First-principles data

We ran WC on In2GaP2As (space group #107) and found that its density of states within about 0.2 eV of the Fermi level is 0.530 states/eV per atom.
When Fe3Co2Mn (space group #164) is calculated with revTPSS, the density of states within about 0.2 eV of the Fermi level is 0.715 states/eV per atom, the spin polarisation near the Fermi level is 8.56 % and the largest spin moment on one atom is 2.667 μB.
When CrFe3Se4 (space group #215) is calculated with DFT-r2SCAN, the density of states within about 0.2 eV of the Fermi level is 0.403 states/eV per atom, the spin polarisation near the Fermi level is -20.46 % and the largest spin moment on one atom is 3.232 μB.
We ran vdW-DF3-opt1 on W2N3 (space group #194) (at 3 GPa) and found that its density of states within about 0.2 eV of the Fermi level is 0.396 states/eV per atom.
When Sn4CGe3 (space group #156) is calculated with DFT (LDA) (remark: doubtful), the density of states within about 0.2 eV of the Fermi level is 0.251 states/eV per atom.
We ran DFT-PBEsol on SmSc2O4Cl (space group #123) and found that its density of states within about 0.2 eV of the Fermi level is 0.579 states/eV per atom, its spin polarisation near the Fermi level is 100 % and its largest spin moment on one atom is 4.932 μB.
We ran DFT (LDA) on CaPdP (space group P63/mmc) (+2% biaxial strain in the (10-10) plane) and found that its density of states within about 0.2 eV of the Fermi level is 0.604 states/eV per atom.
We ran N12 on IrCuS4 (space group #65) and found that its density of states within about 0.2 eV of the Fermi level is 0.959 states/eV per atom.
When GeSiC (space group Ima2) (at 6 GPa) is calculated with GFN1-xTB (tight binding) (remark: doubtful: it relaxed to a cell whose proportions differ from the given one's by over 8%), the density of states within about 0.2 eV of the Fermi level is 0.289 states/eV per atom.
We ran r2SCAN+rVV10 on 1T-CrTe2 (on the lattice of NbTe2) and found that its density of states within about 0.2 eV of the Fermi level is 0.448 states/eV per atom, its mean Fermi velocity is 5.162 10⁵ m/s, its spin polarisation near the Fermi level is 41.14 % and its largest spin moment on one atom is 3.071 μB.
When Au5AgSb (space group #123) (-4.5% biaxial strain in the (100) plane, other dimensions held) is calculated with rSCAN, the density of states within about 0.2 eV of the Fermi level is 0.365 states/eV per atom.
We ran DFT (LDA) on PdAu3Ga6 (space group #156) and found that its density of states within about 0.2 eV of the Fermi level is 0.320 states/eV per atom.